Task: estimate the DFT (LDA) result for perovskite YAlO3 (stress-free, space group Pnma, pseudocubic axes a ≤ b ≤ c) (remark: this method missed its lab check).
Answer: a 3.652 angstrom, cell length b 3.680 angstrom, c-axis length 3.680 angstrom and volume per formula unit 49.42 Å^3

Task: estimate the DFT-r2SCAN result for Lu2Pd2In (space group P4/mbm).
Answer: a 7.635 angstrom and c-axis length 3.566 angstrom

Q: What does DFT (LDA) give for layered hexagonal (held flat) AlN with B on 12.5% of the cation sites (stress-free, one quasi-random Al42B6N48 cell) (remark: not checked against measurements)?
A: The lattice constant a is 3.147 angstrom and the unit-cell parameter c is 4.336 angstrom.

Q: What does DFT-r2SCAN give for cerium-doped ZrO2 in the polar Pca2_1 phase, Ce on 12.5% of cation sites ((111) film, -2% biaxial strain, one Zr28Ce4O64 SQS) (remark: not checked against measurements)?
A: The lattice constant a is 5.271 angstrom, the b-axis length is 5.095 angstrom and the unit-cell parameter c is 5.137 angstrom.

Q: What does DFT-r2SCAN give for polar orthorhombic (Pca21) Hf0.5Zr0.5O2 with Sn on 6.25% of the cation sites ((001) film at +2% biaxial strain, one quasi-random Hf15Zr15Sn2O64 cell) (remark: not checked against measurements)?
A: The lattice constant a is 5.381 angstrom, the b-axis length is 5.148 angstrom and the unit-cell parameter c is 5.035 angstrom.

Task: estimate the DFT (LDA) result for layered hexagonal (held flat) AlN with In on 16.7% of the cation sites (clamped to the wurtzite phase's (0001) plane at -2% biaxial strain, one quasi-random Al40In8N48 cell) (remark: not checked against measurements).
Answer: lattice constant a 3.090 angstrom and unit-cell parameter c 4.836 angstrom

Task: estimate the r²SCAN+rVV10 result for layered hexagonal (held flat) Al0.83Sc0.17N with Y on 16.7% of the cation sites (stress-free, one quasi-random Al32Sc8Y8N48 cell) (remark: not checked against measurements).
Answer: lattice constant a 3.472 angstrom and unit-cell parameter c 4.420 angstrom

Q: What does DFT (LDA) give for Y-substituted GaN in the layered hexagonal phase, kept flat, with Y at 25% cation-site occupancy (fully relaxed, single Ga36Y12N48 SQS) (remark: not checked against measurements)?
A: The lattice constant a is 3.455 angstrom and the unit-cell parameter c is 4.695 angstrom.

Task: estimate the DFT-HSE06 result for polar orthorhombic (Pca21) HfO2 with La on 12.5% of the cation sites, Ti on 6.25% of the cation sites and compensating vacancies on 3.12% of the O sites (stress-free, one quasi-random Hf26La4Ti2O62 cell) (remark: not checked against measurements; the polar phase is strongly distorted).
Answer: lattice constant a 5.309 angstrom, b-axis length 5.123 angstrom and unit-cell parameter c 5.127 angstrom

Q: What does r²SCAN+rVV10 give for h-BN-like bulk AlN (layers kept flat) with 25 cat.% Sc filling consecutive basal planes one at a time (Al36Sc12N48 supercell, cell shape and volume relaxed to zero stress)?
A: The lattice constant a is 3.431 angstrom and the unit-cell parameter c is 4.187 angstrom.

Q: What does DFT-PBEsol give for Sr-substituted ZnO in the layered hexagonal phase, kept flat, with Sr at 4.17% cation-site occupancy (fully relaxed, single Zn46Sr2O48 SQS) (remark: not checked against measurements)?
A: The lattice constant a is 3.438 angstrom and the unit-cell parameter c is 4.528 angstrom.

Task: estimate the DFT-r2SCAN result for sphalerite-type AlN with Ga occupying 16.7% of the cation sublattice (fully relaxed, single Al40Ga8N48 SQS).
Answer: lattice constant a 4.391 angstrom

Task: estimate the DFT-PBEsol result for layered hexagonal (held flat) GaN with Zn on 8.33% of the cation sites and Hf on 8.33% of the cation sites (stress-free, one quasi-random Ga40Zn4Hf4N48 cell) (remark: not checked against measurements).
Answer: lattice constant a 3.347 angstrom and unit-cell parameter c 4.723 angstrom

Q: What does DFT (LDA) give for perovskite SrTiO3 with 4 Ba for Sr in 8 formula units (one quasi-random cell, (001) film at +3% biaxial strain, space group Ama2, pseudocubic axes a ≤ b) (remark: not checked against measurements; for one orientation of the dopants)?
A: The a is 4.018 angstrom, the cell length b is 4.018 angstrom, the c-axis length is 3.820 angstrom, the volume per formula unit is 61.67 Å^3 and the average bond angle at anions shared by neighboring octahedra is 170.6 deg.

Q: What does r²SCAN+rVV10 give for Sc-substituted GaN in the layered hexagonal phase, kept flat, with Sc at 4.17% cation-site occupancy (fully relaxed, single Ga46Sc2N48 SQS)?
A: The lattice constant a is 3.320 angstrom and the unit-cell parameter c is 4.680 angstrom.

Q: What does r²SCAN+rVV10 give for the 8-formula-unit perovskite BaTiO3 cell containing 2 Nb in place of Ti and 1 vacant Ba site (minimum-energy configuration among those sampled, fully optimized, Cm symmetry, a ≤ b ≤ c in pseudocubic notation) (remark: not checked against measurements)?
A: The a is 4.008 angstrom, the cell length b is 4.008 angstrom, the c-axis length is 4.011 angstrom, the volume per formula unit is 64.44 Å^3, the average bond angle at anions shared by neighboring octahedra is 173.7 deg and the maximum deviation from 90° of the angles between lattice vectors is 0.2 deg.